DFT-LDA predicts that an antiparallel CdI2-type CaCl2 bilayer, AbC AcB → AbC BaC interlayer sliding (sites lettered from the bottom, anions in capitals) (remark: not checked against measurements; the LDA lacks long-range dispersion) has a layer-layer binding energy of 6.91 meV/Å². optB86b-vdW gives a bilayer of ZrSSe (Se-Zr-S from the bottom) on HfSe2 sliding from AbC AcB to AbC BaC stacking (sites lettered from the bottom, anions in capitals, strained to a common lattice) (remark: not checked against measurements; sensitive to the choice of valence shells) an areal interlayer binding energy of the AbC BaC stacked bilayer of 21.38 meV/Å², a ΔE_slide out of the AbC BaC stacking configuration of 13.39 meV per unit cell, an Eb per area for sliding from AbC BaC stacking order of 1.118 meV/Å², a ΔE_slide out of the AbC AcB stacking configuration of 13.25 meV per unit cell and a peak interlayer shear stress out of AbC BaC stacking of 263 MPa. rev-vdW-DF2 predicts that a stack of WS2, MoS2 and WS2 (bottom to top) in AbA BcB AbA stacking (sites lettered from the bottom, anions in capitals, strained to a common lattice) (remark: not checked against measurements; this method probably binds layers somewhat too strongly) has an interlayer binding energy per interface of 22.64 meV/Å². optB86b-vdW gives an R-type BN bilayer whose stacking order changes from Ab Bc to Ab Ca as one layer slides over the other (at +1% biaxial strain, sites lettered from the bottom, anions in capitals) (remark: not checked against measurements; this method probably binds layers somewhat too strongly) a layer-layer binding energy of 23.88 meV/Å², an interlayer sliding barrier of 4.62 meV per unit cell and an area-normalised energy barrier to interlayer sliding of 0.829 meV/Å². optB86b-vdW predicts that a stack of two identically oriented MoS2 monolayers gliding from the AbA BcB to the AbA CaC arrangement (at -1% biaxial strain, sites lettered from the bottom, anions in capitals) (remark: not checked against measurements; this method probably binds layers somewhat too strongly) has a layer-layer binding energy of 25.15 meV/Å², an interlayer sliding barrier of 14.78 meV per unit cell and an area-normalised energy barrier to interlayer sliding of 1.743 meV/Å². rev-vdW-DF2 predicts that a bilayer of GaSe-type GaInSe2 (Se-In-Ga-Se from the bottom) on GaSe-type GaInSe2 (Se-Ga-In-Se from the bottom) sliding from AbbA BccB to AbbA CaaC stacking (sites lettered from the bottom, anions in capitals) (remark: not checked against measurements; sensitive to the choice of valence shells) has a layer-layer binding energy of 16.00 meV/Å², an interlayer sliding barrier of 15.86 meV per unit cell, an area-normalised energy barrier to interlayer sliding of 1.201 meV/Å² and a maximum lateral force per unit area during interlayer sliding of 269 MPa. optB86b-vdW predicts that an antiparallel bilayer of MgI2 sliding from AbC AcB to AbC BaC stacking (sites lettered from the bottom, anions in capitals) (remark: not checked against measurements; sensitive to the choice of valence shells) has a layer-layer binding energy of 15.62 meV/Å², an interlayer sliding barrier of 15.08 meV per unit cell, an area-normalised energy barrier to interlayer sliding of 1.013 meV/Å² and a maximum lateral force per unit area during interlayer sliding of 214 MPa. optB86b-vdW predicts that monolayer H-WTe2 on a polar monolayer of α-In2Se3-type Ga2S3 (1×1 on 1×1 cells, the polar layer strained to fit, the polar layer's dipole away from H-WTe2, which lies on its sixfold side) (remark: not checked against measurements; rough, as the gap is nearly or fully closed; sensitive to the choice of valence shells) has a layer-layer binding energy of 24.20 meV/Å² and an interlayer separation measured between the facing planes of atoms of 3.200 Å. optB86b-vdW gives a 4-layer stack of WSi2N4 in AbBcBbA BcCaCcB CaAbAaC BcCaCcB stacking (sites lettered from the bottom, anions in capitals) (remark: not checked against measurements; this method probably binds layers somewhat too strongly) an interlayer binding energy per interface of 27.57 meV/Å². rev-vdW-DF2 gives a 5-layer stack of WS2 in AbA BcB CbC BcB AbA stacking (sites lettered from the bottom, anions in capitals) (remark: not checked against measurements; this method probably binds layers somewhat too strongly) an interlayer binding energy per interface of 22.71 meV/Å². optB86b-vdW gives a bilayer of GaSe-type Ga2SSe (Se-Ga-Ga-S from the bottom) on GaSe-type Ga2SSe (S-Ga-Ga-Se from the bottom) sliding from AbbA BaaB to AbbA CbbC stacking (sites lettered from the bottom, anions in capitals) (remark: not checked against measurements; sensitive to the choice of valence shells) an interlayer binding energy (in AbbA BaaB stacking) of 19.02 meV/Å², an activation energy for interlayer sliding from AbbA BaaB stacking of 13.76 meV per unit cell, a sliding barrier per area (out of AbbA BaaB stacking) of 1.171 meV/Å², an interlayer slip barrier out of AbbA CbbC stacking of 11.47 meV per unit cell and a peak interlayer shear stress (out of AbbA BaaB stacking) of 263 MPa. rev-vdW-DF2 gives a MoSe2/WSe2/WSe2 trilayer with AbA BaB AbA stacking (bottom to top) (sites lettered from the bottom, anions in capitals, strained to a common lattice) (remark: not checked against measurements; sensitive to the choice of valence shells) an interlayer binding energy per interface of 22.99 meV/Å².